Computed values

1. chromium monogermanide (10-10) (space group P6/mmm), thickness t = 5.7 Å: GGA-PBEsol (remark: doubtful) theoretical electronic band gap 0.0 eV
2. AuCu2GaS4 (space group I-42m), Cl substituting for S, 1 in 16: r²SCAN unit-cell parameter a 5.442 angstrom, c lattice constant 10.46 angstrom, mean distance between the dopant and its 4 nearest neighbours 2.643 angstrom, volume change per atom 1.315 %
3. Nb3Ni4Si4Ta (space group Pm): r²SCAN crystallographic density D_x 8.360 g/cc, ⟨d_NN⟩ 2.398 angstrom, unit-cell parameter a 6.205 angstrom, lattice parameter b 3.670 angstrom, c lattice constant 7.037 angstrom, conventional-cell β 90.06 deg
4. CoPt4 (space group R-3m): r²SCAN mean atomic volume 15 Å^3/atom
5. CuNiSb2 (11-20) (space group P-3m1), thickness t = 8.1 Å: MACE-MPA-0 (machine-learned potential) surface energy 0.7 J/m2
6. hexagonal antiperovskite Ba3NNa, V_N⁰ defect, pure-element reservoirs, 30-atom supercell: SevenNet-l3i5 (machine-learned potential) E_f 1.6 eV
7. TaMo15 (space group Pm-3m), neutral Mo vacancy (site 1 of 4), 32-atom cell: DFT-LDA N(E) within ~0.4 eV of E_F 0.654 states/eV per atom
8. PuMn2Si2 (space group I4/mmm), (100) surface, 5.7 Å film: DFT-LDA theoretical electronic band gap 0.0 eV
9. Ca2MgO3 (space group Immm), S_O defect (site 2 of 2), 1 out of 15: r²SCAN+rVV10 substitution energy E_sub 3.2 eV
10. BaMgNa2O8P2 (space group P-3): HSE theoretical width of the largest electronic gap close to E_F 7.092 eV, theoretical energy separation between the highest filled and lowest empty states 7.092 eV
11. CrIrAl2 (space group Fm-3m), (110) surface, 4.2 Å film: DFT-LDA WF 4.7 eV
12. TaNb8 (space group I4/mmm), (100) surface, 19.6 Å film: DFT-LDA (remark: doubtful: it includes the strain energy of another functional's geometry) surface energy 2.8 J/m2
13. sodium chromate(VI) (space group I-42m): HSE unit-cell parameter a 5.502 angstrom, c lattice constant 8.164 angstrom, crystallographic density D_x 2.177 g/cc, ⟨d_NN⟩ 1.825 angstrom, shortest interatomic distance d_min 1.627 angstrom [lab value: Na2CrO4 (orthorhombic, Cmcm): density 2.723 g/cm³ (298 K)]
14. CNTiW (space group P3): BEEF-vdW N(E) within ~0.4 eV of E_F 0.354 states/eV per atom
15. ditantalum pentoxide (space group Pmmn), Pt_Ta defect, 25% Pt doping: DD-r²SCANH (remark: doubtful: a hybrid seldom loses a moment, so this one has probably kept a false state from its start) theoretical energy separation between the highest filled and lowest empty states 0.000 eV, total spin moment per cell 0.002 μB, max. atomic spin moment m_s 0.005 μB
16. AgCoTi4 (101) (space group P4/mmm), thickness t = 11.3 Å: GGA-PBEsol net magnetization 0.0 μB per atom